InP:N (F-43m, [N] = 1.2×10²¹ cm⁻³, 6.25% of the P sublattice), periodic array of neutral dopants, at the undoped r2SCAN+rVV10 lattice, no spin-orbit coupling
functional: r2SCAN
remark: not checked against measurements
shift on doping of the lowest level into which the conduction band edge splits: -0.592 eV
spectral weight of the lowest level into which the conduction band edge splits: 78 %
shift on doping of the second-lowest level into which the conduction band edge splits: 1.030 eV
spectral weight of the second-lowest level into which the conduction band edge splits: 12 %
shift on doping of the third-lowest level into which the conduction band edge splits: 1.628 eV
spectral weight of the third-lowest level into which the conduction band edge splits: 7 %

HfO2(-111) (monoclinic, hydroxylated, terminal OH 2.3/nm², bridging OH 2.3/nm²), band of the O-H stretch of hydrogen-bonded OH bonded to two Hf (one mode per cell) at the reacting site before the step OH* + MeSO3H → O3SMe* + H2O, 1.3 nm² cell
functional: PBEsol
remark: not checked against measurements
infrared intensity (per cell, field normal to the surface): 47 km/mol

glassy ZrF4, ligand transfer F* + TiCl4 → Cl* + TiFCl3, which hands Cl to a top Zr atom (originally bonded to 6 F), 1.39 nm² cell
functional: r2SCAN+rVV10
remark: this method missed its lab check on barriers; a higher saddle may lie on the way; one site of one small amorphous model
activation barrier (from the adsorbed state): 0.02 eV
transition-state energy (relative to the separated reactants): -0.56 eV
reverse barrier (from the adsorbed products): 0.08 eV
overall barrier (largest rise from any state to a later one, desorption included): 0.68 eV

substitutional Mg on an Ga site near the amorphous Al2O3/amorphous InGaZnO4 interface, 0.2 Å into the amorphous InGaZnO4 from interface 2, at a site bonded to 5 O
functional: HSE06
remark: one site in one model; shallow levels aren't counted
stable charge with the Fermi level at the VBM of amorphous InGaZnO4: 1 e
stable charge with the Fermi level at the CBM of amorphous InGaZnO4: -1 e

TiB2 (P6/mmm), point defect Mn_Ti
functional: PBEsol on r2SCAN geometries
remark: not checked against measurements; may not be converged with the cell's size
solution energy (against bulk Mn and bulk Ti): 3.21 eV

near-interface Si dangling bond backbonded to 2 Si + 1 O, SiO2 on Si(001), model 3, 0.7 Å into the Si from interface 2, total charge 0, reaction: Si• + H2O → Si-OH + H
functional: HISS + transition-state theory with a kT/h prefactor
remark: one path at one site in one model; the bonds that change differ from those named; the released atom ends up bonded, not free; only one step of a longer route, starting from an intermediate; not checked against measurements
log10 of the zero-point-corrected reverse rate per second (at 125 °C): 0.9
log10 of the zero-point-corrected reverse rate per second (at 400 °C): 6.0

adsorbed MoOCl4 on Mo(110) with preadsorbed Al at 14.3 atoms/nm², 1.12 nm² cell
functional: RPBE//rev-vdW-DF2
remark: the same calculation in rev-vdW-DF2 missed its lab check on clean surfaces; it may split as it lands; an adsorbed state may be short-lived; the clean surface was searched harder than the layer
change in adsorption energy from the clean surface (positive if weaker): 1.34 eV

the reaction Si2Cl6* → 2 SiCl3* on Si-terminated IrSi(011) (axes b < a < c) precovered with 19.1 Ir per nm², 1.57 nm² cell
functional: RPBE//rev-vdW-DF2
remark: DFT didn't follow the whole path; the saddle is mainly another motion than the bond's breaking; it binds differently on the clean surface; the clean surface's value is doubtful
energy of the transition state less that on the clean surface, both relative to the gas: 0.04 eV

hydroxylated α-Al2O3(0001), with 15.3 bridging OH per nm², band of the O-H stretch of hydrogen-bonded OH bonded to two Al (the lower in wavenumber of 2 such; 2 modes per cell) at the reacting site before the step O-SiMe3* + TiCl4 → O-TiCl3* + SiMe3Cl (earlier: SiMe3(NMe2) binds at O-H and loses NMe2 as HNMe2), 1.4 nm² cell
functional: r2SCAN+rVV10
remark: such values missed their lab check in r2SCAN+rVV10
harmonic wavenumber (intensity-weighted mean): 3589 cm-1
harmonic wavenumber with D in place of H: 2612 cm-1

amorphous 2:1:3 indium-gallium-zinc oxide, Zn atom (bonded to 4 O at 1.89 to 2.15 Å), defect-free, quenched sample 7
functional: r2SCAN with semicore states
remark: such values missed their lab check; a learned potential made the glass
quadrupole coupling C_Q of ⁶⁷Zn: -25.6 MHz

amorphous 1:4:1 indium-gallium-zinc oxide, O atom (bonded to 3 Ga at 1.86 to 1.94 Å), defect-free, quenched sample 8
functional: r2SCAN with semicore states
remark: such values missed their lab check; a learned potential made the glass
quadrupole coupling C_Q of ¹⁷O: 5.35 MHz

gas-phase ligand exchange between WOCl4 and In(CH3)3 to form WO(CH3)Cl3 and In(CH3)2Cl
functional: ωB97X-D3(BJ)
W-C distance (new bond in the first product): 2.14 Å
W-C Mayer bond order (new bond in the first product): 1.02
Hirshfeld charge on the W in the first product: 0.69 e
In-Cl distance (new bond in the second product): 2.36 Å
In-Cl Mayer bond order (new bond in the second product): 0.92
Hirshfeld charge on the In in the second product: 0.62 e